[transition-state theory on PBEsol] Pt adatom on Pt(111), ε_biax = +3% (remark: not checked against measurements): hop frequency per pathway in the easiest direction at 25 °C = 150000 s⁻¹, hop frequency per pathway in the easiest direction at 100 °C = 4.3e+06 s⁻¹, hop frequency per pathway in the easiest direction at 250 °C = 1.9e+08 s⁻¹, hop frequency per pathway in the easiest direction at 400 °C = 1.6e+09 s⁻¹
[transition-state theory on PBEsol with r2SCAN+rVV10's prefactor] B monomer on Al(110) (remark: the same calculation in r2SCAN+rVV10 missed its lab check on barriers; the prefactor is assumed, and may be tenfold off): hop frequency per pathway in the easiest direction at 25 °C = 130 s⁻¹, hop frequency per pathway in the easiest direction at 100 °C = 20000 s⁻¹, hop frequency per pathway in the easiest direction at 250 °C = 6.5e+06 s⁻¹, hop frequency per pathway in the easiest direction at 400 °C = 1.6e+08 s⁻¹
[transition-state theory on r2SCAN+rVV10] single adatom of Co on the Ir(111) substrate capped with one pseudomorphic Rh layer (remark: not checked against measurements; the added element's arrangement is assumed): hop frequency per pathway in the easiest direction at 25 °C = 5.1e+09 s⁻¹, hop frequency per pathway in the easiest direction at 100 °C = 1.7e+10 s⁻¹, hop frequency per pathway in the easiest direction at 250 °C = 6.4e+10 s⁻¹
[transition-state theory on RPBE with r2SCAN+rVV10's prefactor] Pd monomer on W(100) (remark: the same calculation in r2SCAN+rVV10 missed its lab check on barriers): hop frequency per pathway in the easiest direction at 25 °C = 130 s⁻¹, hop frequency per pathway in the easiest direction at 100 °C = 14000 s⁻¹, hop frequency per pathway in the easiest direction at 250 °C = 3.1e+06 s⁻¹, hop frequency per pathway in the easiest direction at 400 °C = 6e+07 s⁻¹